SevenNet-0 (machine-learned potential) predicts that ScHfNbO6 in #163 has a shear modulus (VRH average) of 69.98 GPa, a Hill-averaged Young's modulus of 182.1 GPa, a second-order elastic constant C11 of 296.8 GPa, a second-order elastic constant C12 of 142.6 GPa, a second-order elastic constant C13 of 105.0 GPa and a second-order elastic constant C33 of 161.0 GPa.

MACE-MPA-0 (machine-learned potential) gives Ga3Al2P4N in #160 a shear modulus (VRH average) of 39.07 GPa, a Hill-averaged Young's modulus of 102.1 GPa, a second-order elastic constant C11 of 144.0 GPa, a second-order elastic constant C12 of 67.02 GPa, a second-order elastic constant C13 of 51.91 GPa and a second-order elastic constant C33 of 164.4 GPa.

SevenNet-0 (machine-learned potential) gives Hg2MgSe2Te in #71 a shear modulus (VRH average) of 13.86 GPa, a Hill-averaged Young's modulus of 38.22 GPa, a ν_VRH of 0.379, a v_L (polycrystal) of 3.019 km/s, an aggregate shear-wave velocity V_S of 1.334 km/s and a Θ_D (elastic) of 152.8 K.

SevenNet-l3i5 (machine-learned potential) gives K3H2F in #71 a shear modulus (VRH average) of 13.41 GPa, a Hill-averaged Young's modulus of 33.32 GPa, a ν_VRH of 0.242, a v_L (polycrystal) of 4.727 km/s, an aggregate shear-wave velocity V_S of 2.757 km/s and a Θ_D (elastic) of 326.5 K.

SevenNet-l3i5 (machine-learned potential) gives Mn4Rh4BiSb3 in #215 a shear modulus (VRH average) of 25.24 GPa, a Hill-averaged Young's modulus of 69.41 GPa, a highest Γ-point phonon frequency of the simulation cell of 203.5 cm^-1, a mixing enthalpy with respect to F-43m MnRhSb and F-43m MnRhBi of 3.362 meV atom⁻¹, a ν_VRH of 0.375 and a v_L (polycrystal) of 3.829 km/s.

MACE-MPA-0 (machine-learned potential) gives Al5N2SbP2 in #8 a shear modulus (VRH average) of 39.64 GPa, a Hill-averaged Young's modulus of 105.0 GPa, a highest Γ-point phonon frequency of the simulation cell of 598.3 cm^-1, a ν_VRH of 0.324, a v_L (polycrystal) of 6.693 km/s and an aggregate shear-wave velocity V_S of 3.415 km/s.

PET-OMat-S (machine-learned potential) gives MgAuZn2 in #119 a shear modulus (VRH average) of 19.35 GPa, a Hill-averaged Young's modulus of 53.66 GPa, a second-order elastic constant C11 of 93.95 GPa, a second-order elastic constant C12 of 70.42 GPa, a second-order elastic constant C13 of 71.28 GPa and a second-order elastic constant C33 of 97.16 GPa.

PET-MAD-S 1.6 (machine-learned potential) predicts that MgZnAl in #107 has a shear modulus (VRH average) of 28.20 GPa, a Hill-averaged Young's modulus of 72.88 GPa, a second-order elastic constant C11 of 98.86 GPa, a second-order elastic constant C12 of 36.60 GPa, a second-order elastic constant C13 of 37.12 GPa and a second-order elastic constant C33 of 106.8 GPa.